DFT results

Ag<sub>3</sub>AuBa<sub>2</sub>Sn<sub>4</sub> (C222, orthorhombic) / r²SCAN+D3(BJ)-ATM / N(E) within ~0.4 eV of E<sub>F</sub> 0.446 states/eV per atom
HfSe<sub>8</sub>SnTa<sub>2</sub> (P2/m, monoclinic) / r²SCAN+rVV10 / mean atomic volume 24.7 Å3/atom
Au14AgAl (P4/mmm) / LDA / N(E) within ~0.4 eV of E<sub>F</sub> 0.306 states/eV per atom
HgMgS<sub>3</sub>Zn (C2, monoclinic), Au<sub>Hg</sub>, substituted fraction x = 1/5 / r2SCAN / ΔE<sub>sub</sub> 1.35 eV
MoO<sub>6</sub>V<sub>2</sub>(100) surface (P4<sub>2</sub>/mnm, tetragonal), slab thickness = 7.0 Å / r2SCAN / N(E) within ~0.2 eV of E<sub>F</sub> 0.242 states/eV per atom / spin polarization around the Fermi energy 99.04 %
CrFeW (Imma, orthorhombic), Nb<sub>W</sub>, substituted fraction x = 1/12 / HISS (remark: doubtful: the cells may differ in a second way, such as a distortion that only some of them made, so their differences needn't come from the stated change) / N(E) within ~0.4 eV of E<sub>F</sub> 0.520 states/eV per atom
β-CSi, Fe<sub>Si</sub>, substituted fraction x = 1/27 / CAM-B3LYP / calculated max. energy gap near E<sub>F</sub> 5.135 eV / calculated E<sub>LUMO</sub> − E<sub>HOMO</sub> 5.135 eV; vs experiment: undoped CSi (β (cubic, diamond-type), F-43m): band gap = 2.2 eV
SrPtCuAl5 (Imm2), neutral Al interstitial, 32-atom cell / r2SCAN / N(E) within ~0.4 eV of E<sub>F</sub> 0.280 states/eV per atom
Nb<sub>3</sub>Ti<sub>7</sub>, thin film exposing the (100) face, film thickness ~13 Å, plane indexed on the ordered lattice, Mn replacing the outermost Ti atoms / PBEsol / calculated bandgap 0.00 eV
WC-type TeZr, Ag<sub>Zr</sub>, substituted fraction x = 1/18 / PBEsol / ΔE<sub>sub</sub> 2.95 eV
Hf<sub>4</sub>TiZr<sub>3</sub>(110) surface (Pmn2<sub>1</sub>, orthorhombic), slab thickness = 10.6 Å / HSE06 / N(E) within ~0.2 eV of E<sub>F</sub> 0.949 states/eV per atom
BIr(010) surface (Pnma, orthorhombic), slab thickness = 7.6 Å / r2SCAN / N(E) within ~0.2 eV of E<sub>F</sub> 0.205 states/eV per atom
HoH2O2Cl (P21/m), (010) surface, 3.6 Å film / PBEsol / ionization energy 5.69 eV
CrFe<sub>2</sub>Mn<sub>5</sub> (I4/mmm, tetragonal), neutral Fe<sub>Mn</sub> (next to 2 Cr, 4 Fe and 6 Mn), supercell of 32 atoms / PBEsol (remark: doubtful) / N(E) within ~0.4 eV of E<sub>F</sub> 1.178 states/eV per atom / spin polarization around the Fermi energy -14.03 % / total spin magnetic moment of the cell 24.92 μB / largest atomic spin magnetic moment 1.937 μB
Mo<sub>2</sub>Ta<sub>3</sub>(110) surface (I4/mmm, tetragonal), slab thickness = 6.8 Å / N12 / electron work function 4.40 eV
Ge<sub>2</sub>Hf<sub>3</sub>Ni(001) surface (Pnma, orthorhombic), slab thickness = 10.2 Å / HSE06 / N(E) within ~0.2 eV of E<sub>F</sub> 0.417 states/eV per atom